Computed values

crystal	system	functional	remark	d(Si–H) at the transition state for the bond being cleaved [Å]	imaginary frequency of the transition state (magnitude, rigid slab) [cm⁻¹]	net QTAIM charge on the adsorbate in the transition state [e]	zero-point vibrational energy correction to the forward reaction barrier [eV]
SiH4* dissociation to SiH3* + H* on the (10-12) face of Si-terminated TaSi2 carrying 3.9 N(CH3)2 per nm²	slab area 1.53 × 10⁻¹⁴ cm² per cell	rev-vdW-DF2	the layer rearranges into a higher form than its reference, and a lower one may exist	2.09	487	-0.67	-0.06
Si3H8* scission to SiH3SiHSiH3* + H* on Si-terminated PtSi (011) (axis convention b < a < c) precovered by 6.3 Cl nm⁻²	slab area 1.58 × 10⁻¹⁴ cm² per cell	rev-vdW-DF2	the surface itself rearranges	1.97	313	0.34	-0.02